Calculated properties

According to r2SCAN, ZrTa6C3S6 [C2/m] has a volume-specific absorption cross-section σ_abs/V of a small sphere in H₂O (400–700 nm) of 19 μm²/μm³ and a volume-specific absorption cross-section σ_abs/V of a small sphere in H₂O (700–1350 nm) of 8.0 μm²/μm³. At the r2SCAN level, MoGaB [Cmcm] shows an electronic DOS at the Fermi energy of 0.23 per eV per atom.